DFT results

Within r2SCAN+U, CaCo3Ti4O12 in #204 is found to have a formation energy of -2.71 eV atom⁻¹. Within r2SCAN, Ca3Al2Sb4 in #58 is found to have a formation energy of -0.85 eV atom⁻¹. Within r2SCAN+rVV10, MoSb2O6 in #2 is found to have a formation energy of -1.77 eV atom⁻¹. Within r2SCAN, FeAlN2 in I-42d is found to have a formation energy of -0.83 eV atom⁻¹.